Calculated properties

crystal & symmetry & system & theory & remark & result \\
\hline
ScTiNi & P$\bar{6}$2m & Hf substitutional on Ti (Hf$_{Ti}$), 1 of 9 replaced & r2SCAN & - & electronic DOS in a window of about ±0.4 eV centered on the Fermi energy 0.757 states/eV per atom \\
Cu2Al5 & - & (101) film, about 8 Å thick, with Co for the outermost Cu & HSE06 & - & total magnetic moment per atom 0.14 μB per atom \\
CuIn3 & P21/m & - & r2SCAN & - & shortest interatomic contact 2.737 angstrom \\
TiCo$_{2}$Ga$_{3}$ & Cmcm & - & r2SCAN & doubtful: the average over energy may be far from the value at the Fermi level itself, and can even change the other way & electronic DOS in a window of about ±0.4 eV centered on the Fermi energy 0.687 states/eV per atom \\